First-principles data

* silicon-I, In_{Si}–Fe_{i} center, total magnetization (μB): 4 for q = +1, 3 for q = 0: r2SCAN (remark: one charge would lose its carrier to a band; such values missed their lab check) effective phonon energy (charge +1, along the +1/0 configuration coordinate) 19 meV, relaxation energy (charge 0, from the geometry of charge +1) 0.06 eV, Huang Rhys factor (charge 0, from the geometry of charge +1) 3.2, effective phonon energy (charge 0, along the +1/0 configuration coordinate) 20 meV
* wurtzite GaN [P63mc], Sc on Ga's site next to interstitial N, net spin 1 μB at charge +2 and 2 μB at charge +1: r2SCAN (remark: one charge would lose its carrier to a band; such values missed their lab check) effective phonon energy (charge +2, along the +2/+1 configuration coordinate) 38 meV, relaxation energy (charge +1, from the geometry of charge +2) 1.45 eV, Huang Rhys factor (charge +1, from the geometry of charge +2) 25, effective phonon energy (charge +1, along the +2/+1 configuration coordinate) 57 meV
* HfSiO4 [I41/amd], N on O's site, net spin 2 μB at charge +3 and 1 μB at charge +2, in a metastable form at charge +2: r2SCAN (remark: one charge is never the lowest (negative U); the same atoms are lower as another defect; the spin is unsure; such values missed their lab check) effective phonon energy (charge +3, along the +3/+2 configuration coordinate) 26 meV, relaxation energy (charge +2, from the geometry of charge +3) 1.85 eV, Huang Rhys factor (charge +2, from the geometry of charge +3) 44, effective phonon energy (charge +2, along the +3/+2 configuration coordinate) 38 meV, emission width at 0 K (electron capture at charge +3) 0.62 eV
* IGZO (InGaZnO4) [No. 10], Al_{Ga}–Li_{Zn} center, cation-ordered structure, total magnetic moment 2 μB for q = +1 and 1 μB for q = 0: DD-r²SCAN (remark: the pair isn't bound at some charges; such values missed their lab check) effective phonon energy (charge +1, along the +1/0 configuration coordinate) 30 meV, relaxation energy (charge 0, from the geometry of charge +1) 1.34 eV, Huang Rhys factor (charge 0, from the geometry of charge +1) 36, effective phonon energy (charge 0, along the +1/0 configuration coordinate) 34 meV, emission width at 0 K (electron capture at charge +1) 0.54 eV
* rutile titanium dioxide, Ru_{Ti}, total magnetization (μB): 1 for q = +3, 2 for q = +2: HSE06 (remark: depends on the cell's size; such values missed their lab check) effective phonon energy (charge +3, along the +3/+2 configuration coordinate) 33 meV, relaxation energy (charge +2, from the geometry of charge +3) 0.82 eV, Huang Rhys factor (charge +2, from the geometry of charge +3) 19, effective phonon energy (charge +2, along the +3/+2 configuration coordinate) 36 meV, emission width at 0 K (electron capture at charge +3) 0.46 eV